Computed values

* lithium manganese selenide (LiMnSe$_{2}$) (space group I-42d), (1 0 1) surface: DFT (r2SCAN) surface energy σ 0.38 J m-2
* intermetallic Pd$_{3}$Pb$_{3}$Bi$_{4}$(1 1 6) surface (space group I4/m): r²SCAN+rVV10 work function Φ 4.17 eV
* RhBiSb (space group P21/c): DFT (r2SCAN) ρ 10.21 g/cm^3, E$_{compound}$ − E$_{competing}$ phases -11 meV atom⁻¹, cohesive energy E$_{c}$ 3.80 eV/atom, density of states at the Fermi energy 0.09 per eV per atom
* hafnium niobium nitride (Hf$_{20}$Nb$_{6}$N$_{27}$) (space group Fm-3m), neutral missing N atom, N-rich growth conditions: DFT (r2SCAN) formation energy -0.39 eV
* nickel boride (Ni$_{3}$B) (space group Pnma), (1 1 1) surface, spin polarisation off: DFT (r2SCAN) work function Φ 4.73 eV
* lead bismuth sulfide (PbBi$_{2}$S$_{4}$) (space group R-3m): hybrid DFT (HSE06) calculated direct band gap 1.34 eV
* Ti6InGa (space group Fm-3m): DFT (r2SCAN) atomic volume 17.2 A^3/atom
* B31 RhSi(0 1 1) surface: DFT (r2SCAN) surface energy σ 1.58 J m-2
* TlFe(CO3)(SeO3) (space group P31c), (0001) surface: r²SCAN+U+rVV10 surface energy σ 0.37 J m-2
* NaCa$_{2}$NTe (space group P4/mmm): DFT-PBEsol ρ 3.76 g/cm^3, E$_{compound}$ − E$_{competing}$ phases 56 meV atom⁻¹, density of states at the Fermi energy 0.01 per eV per atom
* BeGeAs$_{2}$ (space group Pna2$_{1}$): hybrid DFT (HSE06) calculated VBM–CBM gap 1.09 eV
* silver tantalum niobium oxide (Ag$_{2}$TaNbO$_{6}$) (space group C2/m), (1 1 0) surface: DFT (r2SCAN) surface energy σ 0.64 J m-2
* Ba$_{2}$BeS$_{2}$F$_{2}$ (space group Ibam): r²SCAN+rVV10 shear modulus 26 GPa, Young modulus 65 GPa
* barium aluminum silicide (BaAlSi) (space group P-6m2), (10-11) surface: DFT (r2SCAN) surface energy σ 0.67 J m-2
* hafnium titanium molybdenum oxide (Hf$_{23}$Ti$_{8}$MoO$_{64}$) (space group Cm): DFT (r2SCAN) atomic volume 10.9 A^3/atom
* MgCuGaSn$_{3}$As$_{6}$ (space group P3m1): r²SCAN+rVV10 atomic volume 22.7 A^3/atom
* ScMo2In2C2 (space group P63/mmc): DFT (r2SCAN) bulk modulus K 149 GPa
* Bi7SbO12 (space group P1): DFT (r2SCAN) magnetic moment per atom 0.00 μ_B/atom
* Sr2PbO4-type Cd$_{2}$SnO$_{4}$: DFT (r2SCAN) formation energy -1.55 eV/atom
* intermetallic Mn$_{2}$Fe$_{2}$Rh$_{5}$Hg$_{3}$ (space group Pmmm): DFT (r2SCAN) ρ 11.51 g/cm^3, E$_{compound}$ − E$_{competing}$ phases 51 meV atom⁻¹, cohesive energy E$_{c}$ 3.91 eV/atom, density of states at the Fermi energy 0.50 per eV per atom
* Sb8Te (space group C2/m), (20-1) surface: r²SCAN+rVV10 surface energy σ 0.30 J m-2
* 2H-SiC: DD-RSH-CAM calculated energy by which the lowest direct gap exceeds the band gap with the DD-RSH-CAM functional 1.85 eV
* MgCdZn2S4 (space group I-4): DFT (r2SCAN) ρ 3.79 g/cm^3, E$_{compound}$ − E$_{competing}$ phases 17 meV atom⁻¹, cohesive energy E$_{c}$ 3.29 eV/atom
* Sb$_{2}$O$_{3}$ (space group P2$_{1}$/c), F at the O position: derived from HSE06, and from the study of a defect (r²SCAN+rVV10, against HSE06's band edges) formation energy of the donor in its ionized state for E$_{F}$ at the bottom of the conduction band 2.42 eV
* lutetium hafnium tin sulfide (Lu$_{2}$HfSnS$_{6}$) (space group R3): r²SCAN+rVV10 formation energy -1.75 eV/atom
* ScAsO$_{3}$ (space group Pnma): DFT (r2SCAN) surface energy weighted by Wulff facet area fractions 0.47 J m-2, Wulff area fraction of the main facet family 54 %, equilibrium crystal shape (ECS) flatness 2.14, elongation of the equilibrium crystal shape 1.12, ECS sphericity 0.79, ΔE$_{f}$ (5 nm particle) -2.429 eV/atom
* Ag$_{2}$TeO$_{4}$ (space group Fd-3m), neutral missing O atom, O-rich growth conditions: DFT (r2SCAN) formation energy 0.51 eV
* B2 IrAl (space group Pm-3m): r²SCAN, from the Fermi surface average plasma frequency 4.38 eV
* Zn3Ga10GeAs14 (space group C2): DFT (r2SCAN) ρ 5.28 g/cm^3, E$_{compound}$ − E$_{competing}$ phases 26 meV atom⁻¹, cohesive energy E$_{c}$ 3.11 eV/atom, density of states at the Fermi energy 0.22 per eV per atom
* Ti2CuAu2 (space group I4/mmm): DFT (r2SCAN) largest atomic magnetic moment 0.52 Bohr magnetons, saturation magnetisation μ_0M_s 0.00 T, magnitude of the spin polarisation of the Fermi-level density of states 0.00 %, energetic preference for ferromagnetism over the lowest-lying alternative ordering -15 meV per magnetic atom
* yttrium hafnium germanide (YHfGe$_{2}$) (space group Pmn2$_{1}$): DFT (r2SCAN) average vacancy-set energy 1.76 eV
* barium tungsten oxide (Ba$_{9}$W$_{7}$O$_{27}$) (space group R-3m): DFT (r2SCAN) ρ 8.23 g/cm^3, E$_{compound}$ − E$_{competing}$ phases 45 meV atom⁻¹, density of states at the Fermi energy 0.15 per eV per atom